DFT results

Task: estimate the DFT-PBEsol result for BaSrZrSnO₆ in F-43m, cubic (+2.4% biaxial strain in the (001) plane, other dimensions held).
Answer: mean nearest-neighbor separation 2.257 Å, minimum first-shell distance around O 2.054 Å and largest O–ligand distance in the first coordination shell 2.115 Å

Task: estimate the DFT-PBE result for Pb₂SnSe₃ in P-3m1, trigonal (on the lattice of Pb2SnS3).
Answer: mean nearest-neighbor separation 2.966 Å and mean bond length between the Se site and its 6 nearest neighbours 2.979 Å

Q: What does DFT-PBE give for Mg₂ZrGeO₆ in R3, rhombohedral (on the lattice of Mg2TiGeO6)?
A: The mean nearest-neighbor separation is 1.946 Å and the mean bond length between the Zr site and its 6 nearest neighbours is 2.104 Å.

Task: estimate the DFT-PBE result for Fe₂Co₂N in P4/mmm, tetragonal (+1.6% biaxial strain in the (001) plane, other dimensions held).
Answer: mean nearest-neighbor separation 2.039 Å, minimum first-shell distance around N 1.842 Å and largest N–ligand distance in the first coordination shell 1.923 Å

Q: What does rev-vdW-DF2 give for AgCuAl₂ in P4mm, tetragonal (on the lattice of AgCuIn2)?
A: The mean nearest-neighbor separation is 2.784 Å and the mean bond length between the Al site and its 13 nearest neighbours is 3.199 Å.

Task: estimate the DFT-PBEsol result for Cr2MoO9 in Cmmm (on the lattice of W2MoO9).
Answer: mean nearest-neighbor separation 1.870 Å and mean bond length between the Cr site and its 6 nearest neighbours 1.878 Å

Task: estimate the DFT-PBE result for an ultrathin sheet of ZrTiSe₂Te₂ (+3% biaxial strain in its plane).
Answer: mean nearest-neighbor separation 2.691 Å, thickness between the outermost atoms 3.282 Å, minimum first-shell distance around Ti 2.592 Å and largest Ti–ligand distance in the first coordination shell 2.851 Å

Q: What does DFT-PBEsol give for InAlAsSb in P3m1, trigonal (+1% uniaxial strain along [11-20], other dimensions held)?
A: The mean nearest-neighbor separation is 2.615 Å, the minimum first-shell distance around Al is 2.573 Å and the largest Al–ligand distance in the first coordination shell is 2.672 Å.

Task: estimate the PBE+D3(BJ) result for Ga8TeSe7 in P3m1 (+1.5% uniaxial strain along [11-20], other dimensions held).
Answer: mean nearest-neighbor separation 2.476 Å, minimum first-shell distance around Te 2.614 Å and largest Te–ligand distance in the first coordination shell 2.619 Å

Task: estimate the DFT-PBEsol result for WMoO₆ in Pmm2, orthorhombic (+2.25% shear strain between [010] and [100]).
Answer: mean nearest-neighbor separation 1.820 Å, minimum first-shell distance around O 1.721 Å and largest O–ligand distance in the first coordination shell 1.900 Å

Q: What does DFT-PBE give for a sheet of CdO (-2.4% biaxial strain in its plane)?
A: The mean nearest-neighbor separation is 2.219 Å, the thickness between the outermost atoms is 0.768 Å, the minimum first-shell distance around Cd is 2.219 Å and the largest Cd–ligand distance in the first coordination shell is 2.219 Å.

Task: estimate the PBE+D3(BJ) result for LiGaSSe in P3m1, trigonal (on the lattice of InGaSSe).
Answer: mean nearest-neighbor separation 2.396 Å and mean bond length between the Li site and its 4 nearest neighbours 2.400 Å

Task: estimate the DFT-PBEsol result for yttrium orthoaluminate in R-3c, rhombohedral (+1.5% biaxial strain in the (0001) plane, other dimensions held).
Answer: mean nearest-neighbor separation 1.978 Å, minimum first-shell distance around O 1.911 Å and largest O–ligand distance in the first coordination shell 1.911 Å

Q: What does DFT-PBE give for MnWSb₂ in P-3m1, trigonal (on the lattice of VWSb2)?
A: The mean nearest-neighbor separation is 2.753 Å and the mean bond length between the Mn site and its 8 nearest neighbours is 2.790 Å.

Task: estimate the DFT (LDA) result for GaAl₂P₃ in P3m1, trigonal (-2.4% biaxial strain in the (0001) plane, other dimensions held).
Answer: mean nearest-neighbor separation 2.306 Å, minimum first-shell distance around Al 2.306 Å and largest Al–ligand distance in the first coordination shell 2.330 Å

Task: estimate the DFT-PBEsol result for TaVO5 in I4mm (on the lattice of TaNbO5).
Answer: mean nearest-neighbor separation 1.866 Å and mean bond length between the V site and its 5 nearest neighbours 1.857 Å

Task: estimate the DFT-PBE result for MoZrN₂ in P4/mmm, tetragonal (on the lattice of HfZrN2).
Answer: mean nearest-neighbor separation 2.285 Å and mean bond length between the Mo site and its 6 nearest neighbours 2.286 Å

Task: estimate the DFT-r2SCAN result for MgTi₂O₄ in Fd-3m, cubic (-2.4% biaxial strain in the (001) plane, other dimensions held).
Answer: mean nearest-neighbor separation 1.940 Å, minimum first-shell distance around Ti 2.022 Å and largest Ti–ligand distance in the first coordination shell 2.027 Å

Q: What does DFT-PBE give for GaAlN₂ in P3m1, trigonal (-2.4% biaxial strain in the (10-10) plane, other dimensions held)?
A: The mean nearest-neighbor separation is 1.893 Å, the minimum first-shell distance around Al is 1.875 Å and the largest Al–ligand distance in the first coordination shell is 1.900 Å.

Task: estimate the DFT-PBE result for TaNbCN in P3m1, trigonal (+2.4% biaxial strain in the (0001) plane, other dimensions held).
Answer: mean nearest-neighbor separation 2.072 Å, minimum first-shell distance around C 2.063 Å and largest C–ligand distance in the first coordination shell 2.125 Å

Task: estimate the DFT-PBEsol result for InGaAl₂O₆ in R3, rhombohedral (+1.5% biaxial strain in the (0001) plane, other dimensions held).
Answer: mean nearest-neighbor separation 1.936 Å, minimum first-shell distance around O 1.888 Å and largest O–ligand distance in the first coordination shell 2.157 Å

Q: What does DFT-PBE give for a sheet of WZrTiS6?
A: The mean nearest-neighbor separation is 2.450 Å, the thickness between the outermost atoms is 2.986 Å, the lattice constant a is 5.930 Å and the mean bond length between the W site and its 6 nearest neighbours is 2.437 Å.

Task: estimate the DFT-PBEsol result for Hf₂ZrMoN₄ in P3m1, trigonal (+1.2% shear strain between [1-100] and [0001]).
Answer: mean nearest-neighbor separation 2.224 Å, minimum first-shell distance around Zr 2.301 Å and largest Zr–ligand distance in the first coordination shell 2.345 Å

Q: What does DFT-PBE give for InGa₅P₆ in Cm, monoclinic (+2.4% shear strain between [100] and [001])?
A: The mean nearest-neighbor separation is 2.394 Å, the minimum first-shell distance around In is 2.511 Å and the largest In–ligand distance in the first coordination shell is 2.552 Å.

Q: What does DFT-r2SCAN give for TaW₃Mo₂ in Amm2, orthorhombic (+2.25% shear strain between [100] and [001])?
A: The mean nearest-neighbor separation is 2.711 Å, the minimum first-shell distance around W is 2.697 Å and the largest W–ligand distance in the first coordination shell is 3.211 Å.

Q: What does DFT-PBEsol give for BaSrRu₂O₆ in Amm2, orthorhombic (+3% shear strain between [001] and [010])?
A: The mean nearest-neighbor separation is 2.103 Å, the minimum first-shell distance around Ba is 2.640 Å and the largest Ba–ligand distance in the first coordination shell is 2.739 Å.

Task: estimate the DFT-PBEsol result for stannite Cu₂HgSiTe₄ (-3.6% biaxial strain in the (001) plane, other dimensions held).
Answer: mean nearest-neighbor separation 2.515 Å, minimum first-shell distance around Hg 2.749 Å and largest Hg–ligand distance in the first coordination shell 2.749 Å

Task: estimate the PBE+D3(BJ) result for In₃GaSe₃S in P3m1, trigonal (+2% biaxial strain in the (0001) plane, other dimensions held).
Answer: mean nearest-neighbor separation 2.603 Å, minimum first-shell distance around S 2.564 Å and largest S–ligand distance in the first coordination shell 2.564 Å

Task: estimate the DFT-PBEsol result for HfN in P63/mmc (+2.4% uniaxial strain along [0001], other dimensions held).
Answer: mean nearest-neighbor separation 2.276 Å, minimum first-shell distance around N 2.276 Å and largest N–ligand distance in the first coordination shell 2.276 Å

Q: What does DFT-PBE give for Ba₃SrO₄ in Pm-3m, cubic (+0.75% shear strain between [110] and [001])?
A: The mean nearest-neighbor separation is 2.752 Å, the minimum first-shell distance around O is 2.752 Å and the largest O–ligand distance in the first coordination shell is 2.752 Å.

Task: estimate the DFT-PBEsol result for a sheet of Sn3PbS2Se2 (-0.75% biaxial strain in its plane).
Answer: mean nearest-neighbor separation 2.660 Å, thickness between the outermost atoms 2.877 Å, minimum first-shell distance around Pb 2.680 Å and largest Pb–ligand distance in the first coordination shell 3.018 Å

Q: What does DFT-PBEsol give for barium monosilicide in Cmcm, orthorhombic (+3% biaxial strain in the (001) plane, other dimensions held)?
A: The mean nearest-neighbor separation is 2.955 Å, the minimum first-shell distance around Ba is 3.427 Å and the largest Ba–ligand distance in the first coordination shell is 4.291 Å.